Simulation summary

rhombohedral AgCoY2O6 (R-3), at the lattice parameters of Y2CoCuO6 by DFT (r2SCAN) (remark: doubtful) -> net magnetization 0.20 Bohr magnetons per atom
tetragonal AgGdSe2 (I41md), at a pressure of 1.5 GPa by MS0 -> net magnetization 1.75 Bohr magnetons per atom
tetragonal Al3CuCo4 (P4mm) by DFT (r2SCAN) -> net magnetization 0.72 Bohr magnetons per atom
rhombohedral IrFe3Si4 (R3) by LAK -> net magnetization 0.48 Bohr magnetons per atom
GdOH (R-3m), +3% biaxial strain in the (0001) plane by DD-r²SCANH -> net magnetization 2.33 Bohr magnetons per atom
rhombohedral GaCrB2O6 (R-3), +2.25% strain applied along the [0001] axis by rSCAN -> net magnetization 0.30 Bohr magnetons per atom
RbCrVCl6 (P-31c), +0.5% biaxial strain in the (0001) plane by DFT (r2SCAN) -> net magnetization 0.67 Bohr magnetons per atom
rhombohedral Sn4Co3 (R-3m) by hybrid DFT (HSE06) -> net magnetization 0.25 Bohr magnetons per atom
monoclinic MnIr4 (C2/m), at a pressure of 4 GPa by DFT (r2SCAN) -> net magnetization 0.00 Bohr magnetons per atom
TmMn2Ge2 (I4/mmm) by PBEsol+U+SOC -> net magnetization 1.05 Bohr magnetons per atom
orthorhombic CoCdF5 (Immm) by vdW-DF-cx -> net magnetization 0.50 Bohr magnetons per atom
rhombohedral AgCo3Ir (R3m) by DFT (LDA) -> net magnetization 0.94 Bohr magnetons per atom
Nb2MnPt9 (P4/mmm) by OFR2 -> net magnetization 0.42 Bohr magnetons per atom
hexagonal LaCmBr3Cl3 (P-6), +3% axial strain along [11-20] at fixed cross-section by MVS -> net magnetization 0.88 Bohr magnetons per atom
rhombohedral TaFeNi2O6 (R3) by DFT (r2SCAN) -> net magnetization 0.50 Bohr magnetons per atom
monoclinic Cu2Ni7 (C2/m), at the lattice parameters of Pd7Cu2 by BEEF-vdW -> net magnetization 0.49 Bohr magnetons per atom